| formula | symmetry | method | remark | mixing energy relative to YMoN3 and LaMoN3 in the P21/m structure [meV per atom] |
|---|---|---|---|---|
| lanthanum yttrium molybdenum nitride (LaYMo2N6) | Pm | r2SCAN0 | doubtful: it includes the strain energy of another functional's geometry | 18.58 |